At the r2SCAN+U level, the (011) surface of Na2CoGeO4 [Pc] (ending in half a plane of Na over Na and O, from the bulk band edges) shows a VBM depth below vacuum of 4.09 eV.
According to r2SCAN, the (100) Rb₂GeB₄O₉ surface [P2₁] (terminated by O (out of BO), with B, O, O, BO, O, 2 O, BO, B (out of BO) and Rb₃Ge₂O₂ beneath) has a height of occupied surface states above the valence-band maximum (VBM) of 1.58 eV and a mean tensile surface stress (τ11 + τ22)/2 of -0.2 N/m.
At the r2SCAN level, the (0001) Mn₄GaAlC₂ surface [P6̄m2] (Ga-terminated, with Mn beneath and, on the other side, Mn-terminated, with C, Mn and Al beneath) shows an average surface formation energy of 1.91 J/m^2 and an average isotropic surface stress (positive = tensile) of 0.6 N/m.
At the r2SCAN+rVV10 level, GdBr₂F [P6₃/mmc] shows a shortest Gd–F distance of 2.32 Å and a shortest Gd–Br distance of 3.02 Å.
According to r2SCAN, the (101) LaNi₂B₂C surface [I4/mmm] (terminated by half a layer of La, with Ni beneath) has a mean tensile surface stress (τ11 + τ22)/2 of 0.9 N/m.
At the r2SCAN level, a neutral V_{Rh} center in ErRh₃B [Pm3̄m] (Rh-rich regime) shows an E_form of 1.26 eV.
At the HSE06 level, a V_{Ga} center in Ca₅Ga₆O₁₄ [Cmc2₁] (8b position, fractional coordinates 0.24, 0.1, 0.27) shows a (2+/3+) level relative to the valence band maximum of 0.36 eV, a (2+/3+) level's depth below the conduction band minimum of 4.55 eV, a (+/2+) level relative to the valence band maximum of 1.20 eV, a (+/2+) level's depth below the conduction band minimum of 3.71 eV, a (0/+) level relative to the valence band maximum of 1.63 eV and a (0/+) level's depth below the conduction band minimum of 3.28 eV.
At the r2SCAN level, the (101̄0) Sc₃N₂ surface [P3̄m1] (terminated by half a layer of Sc, with ScN beneath) shows a mean tensile surface stress (τ11 + τ22)/2 of 0.4 N/m.
At the r2SCAN with HSE06 band edges level, interstitial H in Ba3Te2O9 [P63/mmc] (in the growth that favours it most) shows an E_f(q = +1, EF = E_VBM) of -1.93 eV, an E_f(q = 0, EF = E_VBM) of 1.59 eV and an E_f(q = -1, EF = E_VBM) of 4.57 eV.
According to r2SCAN+rVV10, Sr₂CdI₆ [P3̄1m] has a shortest Cd–I distance of 3.03 Å and a shortest Sr–I distance of 3.27 Å.
At the r2SCAN+U+rVV10 level, the (001) TiOCl surface [Pmmn] (Cl-terminated, with Ti beneath, from the bulk band edges) shows a conduction band minimum below the vacuum level of 4.75 eV.
According to r2SCAN, a dilute Mg solute in Y2RhSi2 [C2/m] (remark: it replaces Si) has a solution energy at the solubility limit of 0.78 eV and a ΔV of 8.6 Å³ per solute atom.
At the r2SCAN+rVV10 with HSE06 band edges level, a N_{Te} center in AgCuCdSiTe₄ [I4̄] (in the growth environment that most promotes this defect) shows an E_f(q = 0, EF = E_VBM) of 3.85 eV and an E_f(q = -1, EF = E_VBM) of 3.89 eV.
At the r2SCAN level, the (101̄1) D019 Ti₃In surface [P6₃/mmc] (terminated by 2 Ti, with TiIn beneath) shows an out-of-plane displacement of outer titanium atoms (positive away from the slab centre) of -0.27 Å.
According to r2SCAN, the (111) MgNi₃C surface [Pm3̄m] (MgNi₃-terminated, with C beneath) has a work function Φ of 4.62 eV.
According to r2SCAN with HSE06 band edges, C on Ga's site in TaPtGa [F-43m] (remark: further charges may be stable) has a number of unpaired electrons per defect of charge +1 of 0.00, a number of unpaired electrons per defect of charge -2 of 1 and a number of unpaired electrons per defect of charge -3 of 0.00.
According to r2SCAN+rVV10, a disordered solid solution of Au₀.₁₃₃Ga₀.₈₆₇Sb [F4̄3m] (remark: Its Au was calculated without spin, though such an ion may have a moment. In our three tests the state with spin was the lower, so these values may be a wrong state's) has a mixing energy of 17.9 meV atom⁻¹, a mixing enthalpy interaction parameter of 0.310 eV per shared site, a D_calc of 6.08 g/cm^3 and a (V − V_Vegard)/V_Vegard of 0.0 %.
At the HSE06 level, the (001) Cu₂In₂Se₃S surface [C2] (Cu-terminated, with Se beneath, from the bulk band edges) shows a conduction band minimum below the vacuum level of 4.73 eV.
At the r2SCAN+rVV10 level, the (401̄) Y₂SnTe₄ surface [C2/m] (terminated by half a layer of Sn, with Te beneath) shows a mean tensile surface stress (τ11 + τ22)/2 of 0.3 N/m.
According to r2SCAN+rVV10 with HSE06 band edges, a S_{Mo} center in molybdenite (MoS₂) [P6₃/mmc] (in the growth environment that most promotes this defect) has a formation energy ΔEf with the Fermi level at the center of the bandgap of 3.46 eV.
At the r2SCAN level, the (111) Ni₇Ir surface [Fm3̄m] (terminated by 4 Ni, with Ni₃Ir beneath) shows a work function Φ of 4.87 eV.
According to r2SCAN, the (11-20) surface of Ba2LaSbO6 [R-3] (ending in half a plane of O over O, from the bulk band edges) has a VBM depth below vacuum of 5.98 eV.
According to r2SCAN with HSE06 band edges, an Oᵢ center in Ba₂GeO₄ [P2₁/c] has a (2-/-) level relative to the valence band maximum of 2.68 eV and a (2-/-) level's depth below the conduction band minimum of 3.14 eV.
At the r2SCAN level, the (001) surface of Nd2US5 [Pnma] (ending in S over 3 S) (remark: 4f levels left out) shows a mean tensile surface stress (τ11 + τ22)/2 of 1.4 N/m.